Calculated properties

A (110) slab of marcasite FeTe₂ [Pnnm, #58] (thickness t = 11.9 Å) was studied in DFT-LDA (remark: doubtful), where its γ_surf equals 1.13 J/m². A (101̄0) slab of scandium niobium indium carbide (ScNbInC) [P6₃mc, #186] (thickness t = 11.3 Å) was studied in DFT (PBE), where its γ_surf equals 2.05 J/m². Within r2SCAN meta-GGA, a (001) slab of rock-salt YAs (thickness t = 5.7 Å) is found to have a γ_surf of 0.74 J/m². A (110) slab of B2 RuHf (thickness t = 6.9 Å) was studied in DFT (PBE), where its γ_surf equals 2.34 J/m². Within r2SCAN meta-GGA, a (100) slab of molybdenum arsenide (MoAs₂) [C2/m, #12] (thickness t = 15.8 Å) (remark: doubtful: it includes the strain energy of another functional's geometry) is found to have a γ_surf of 1.18 J/m². Within DFT (PBE), a (112̄0) slab of intermetallic IrRh₂ [P3̄m1, #164] (thickness t = 6.8 Å) is found to have a γ_surf of 2.53 J/m². A (100) slab of vanadium boride (V₃B₄) [Immm, #71] (thickness t = 7.4 Å) was studied in DFT (PBEsol), where its γ_surf equals 4.14 J/m². Within WC, a (010) slab of orthorhombic PbCl₂ (thickness t = 9.0 Å) (remark: doubtful: it includes the strain energy of another functional's geometry) is found to have a γ_surf of 0.18 J/m². Within DFT (PBEsol), the (110) surface of CaB6 [Pm-3m] (11.7 Å film) (remark: doubtful: it includes the strain energy of another functional's geometry) is found to have a γ_surf of 3.11 J/m². A (110) slab of ordered Hf₀.₅Zr₀.₅C [P4/mmm, #123] (thickness t = 9.4 Å) was studied in PW91 (remark: doubtful: it includes the strain energy of another functional's geometry), where its γ_surf equals 1.76 J/m². Within DFT-LDA, a (010) slab of intermetallic Mo₃Al [Immm, #71] (thickness t = 6.6 Å) (remark: doubtful: it includes the strain energy of another functional's geometry) is found to have a γ_surf of 2.80 J/m². A (112̄0) slab of intermetallic CoCuSn [P6₃/mmc, #194] (thickness t = 6.4 Å) was studied in DFT (PBEsol), where its γ_surf equals 1.14 J/m².